Calculated properties

| Compound | Space group | Functional | Result |
|---|---|---|---|
| hexagonal KLiBeF$_{4}$ | P6$_{3}$ | DFT (r2SCAN) | Fröhlich coupling constant α for electrons 5.35; binding energy of the electron polaron 262 meV; polaronic electron mass 3.1 m_0; averaged LO-phonon energy E$_{LO}$ 45 meV |
| orthorhombic Y$_{2}$BeO$_{4}$ | Pnma | DFT (r2SCAN) | Fröhlich coupling constant α for electrons 2.23; binding energy of the electron polaron 155 meV; polaronic electron mass 0.84 m_0; hole Fröhlich coupling constant 4.93; hole polaron binding energy 362 meV; averaged LO-phonon energy E$_{LO}$ 67 meV |